DFT-PBEsol gives Rh2Y5O12 [C2/m, #12] (at 16 gigapascals) (remark: doubtful) a volume of 12 Å³ per atom.
DFT (LDA) predicts that AgP3O8 [C2/m, #12] (remark: doubtful: it relaxed to a cell whose proportions differ from the given one's by over 8%) has a volume of 11 Å³ per atom.